Calculated properties

- amorphous InGaZnO4, Ga atom (bonded to 5 O; to 4 O without the defect; 3.57 Å from the defect) at interstitial H (charge -1; as H on metal; nearest metals Zn at 1.7 Å, Ga at 1.7 Å, Ga at 3.1 Å, In at 3.4 Å and In at 3.4 Å): LAK on r2SCAN geometries (remark: such values missed their lab check; a learned potential made the glass; usually not the lowest form at this charge; includes a lasting rearrangement of the glass) quadrupole coupling C_Q of ⁷¹Ga -15.3 MHz
- am-Ga2O3, Ga atom (with a share of the trapped electrons; neighbours O at 1.86, 1.87 and 1.93 Å; nearest metal Ga at 2.39 Å; 2.81 Å from the defect) at interstitial H (charge -1; as a hydroxyl; nearest metals Ga at 2.5 Å, Ga at 2.5 Å, Ga at 2.8 Å, Ga at 3.0 Å and Ga at 3.0 Å): LAK on r2SCAN geometries (remark: such values missed their lab check; a learned potential made the glass; metals trap two of the electrons, and in HSE06 such forms are almost never as stable as charge +1; includes a lasting rearrangement of the glass) quadrupole coupling C_Q of ⁷¹Ga -29.8 MHz, field-gradient asymmetry η 0.64
- amorphous In-Ga-O with In:Ga = 1:1, Ga atom (bonded to 4 O at 1.83 to 1.89 Å), defect-free, quenched sample 4: r2SCAN with semicore states (remark: such values missed their lab check; a learned potential made the glass) quadrupole coupling C_Q of ⁷¹Ga -20.9 MHz
- non-crystalline In–Ga–Zn oxide with [In]:[Ga]:[Zn] = 1:3:2, Ga atom (bonded to 4 O at 1.82 to 1.88 Å), defect-free, quenched sample 5: LAK on r2SCAN geometries (remark: such values missed their lab check; a learned potential made the glass) quadrupole coupling C_Q of ⁷¹Ga 7.6 MHz
- amorphous In-Ga-Zn oxide (In:Ga:Zn = 4:2:3), Ga atom (neighbours O at 1.81, 1.83 and 1.85 Å; H at 1.64 Å; nearest metal Ga at 2.99 Å; 1.63 Å from the defect) at an O vacancy holding one H (charge +1; as H on metal; the missing O was bonded to 2 In and 1 Ga; nearest metals Ga at 1.6 Å, In at 2.1 Å, In at 2.9 Å, In at 3.1 Å and Ga at 3.2 Å): LAK on r2SCAN geometries (remark: such values missed their lab check; a learned potential made the glass) quadrupole coupling C_Q of ⁷¹Ga 12.3 MHz, field-gradient asymmetry η 0.29
- amorphous Ga-Zn-O with Ga:Zn = 5:1, Ga atom (with a share of the trapped electrons; neighbours O at 1.90, 1.98 and 1.98 Å; nearest metal Ga at 2.58 Å; 1.62 Å from the defect) at an O vacancy (charge 0; the missing O was bonded to 2 Ga and 1 Zn; nearest metals Ga at 1.6 Å, Ga at 1.8 Å, Zn at 2.5 Å, Ga at 3.0 Å and Ga at 3.3 Å): HSE06 on r2SCAN geometries (remark: such values missed their lab check; a learned potential made the glass) quadrupole coupling C_Q of ⁷¹Ga 32.8 MHz, field-gradient asymmetry η 0.41
- amorphous In-Ga-O with In:Ga = 1:5, Ga atom (bonded to 4 O; to 5 O without the defect; 1.97 Å from the defect) at an O vacancy (charge +2; the missing O was bonded to 1 In and 2 Ga; nearest metals Ga at 2.0 Å, In at 2.4 Å, Ga at 2.5 Å, Ga at 3.4 Å and Ga at 3.7 Å): LAK on r2SCAN geometries (remark: such values missed their lab check; a learned potential made the glass; the structure isn't a minimum in HSE06; includes a lasting rearrangement of the glass) quadrupole coupling C_Q of ⁷¹Ga 39.3 MHz
- non-crystalline In–Ga–Zn oxide with [In]:[Ga]:[Zn] = 1:4:1, Ga atom (bonded to 6 O; 3.15 Å from the defect) at an O vacancy holding two H (charge 0; as two H on metals; the missing O was bonded to 1 In and 2 Ga; nearest metals Ga at 2.1 Å, Ga at 2.4 Å, In at 2.5 Å, Ga at 2.9 Å and Ga at 3.3 Å): HSE06 on r2SCAN geometries (remark: such values missed their lab check; a learned potential made the glass; the sign means little, as η is near 1) quadrupole coupling C_Q of ⁷¹Ga -18.2 MHz
- amorphous Ga-Zn-O with Ga:Zn = 2:1, Ga atom (bonded to 4 O; 3.90 Å from the defect) at interstitial H (charge -1; as a hydroxyl; nearest metals Ga at 2.5 Å, Ga at 2.5 Å, Zn at 2.9 Å, Ga at 3.0 Å and Ga at 3.2 Å): r2SCAN meta-GGA (remark: such values missed their lab check; a learned potential made the glass; metals trap two of the electrons, and in HSE06 such forms are almost never as stable as charge +1; includes a lasting rearrangement of the glass) quadrupole coupling C_Q of ⁷¹Ga 23.9 MHz, field-gradient asymmetry η 0.71
- non-crystalline In–Ga–Zn oxide with [In]:[Ga]:[Zn] = 3:2:1, Ga atom (neighbours O at 1.77, 1.85, 1.87 and 1.89 Å; nearest metal Zn at 2.78 Å; 3.78 Å from the defect) at interstitial H (charge +1; as a hydroxyl; nearest metals In at 2.4 Å, In at 2.6 Å, Ga at 2.6 Å, Ga at 2.6 Å and Zn at 2.7 Å): r2SCAN meta-GGA (remark: such values missed their lab check; a learned potential made the glass) quadrupole coupling C_Q of ⁷¹Ga -28.8 MHz, field-gradient asymmetry η 0.22
- non-crystalline In–Ga–Zn oxide with [In]:[Ga]:[Zn] = 1:2:1, Ga atom (bonded to 5 O at 1.85 to 2.04 Å) (the higher in coupling of 2 such), defect-free, quenched sample 2: r2SCAN with semicore states (remark: such values missed their lab check; a learned potential made the glass) quadrupole coupling C_Q of ⁷¹Ga 14.0 MHz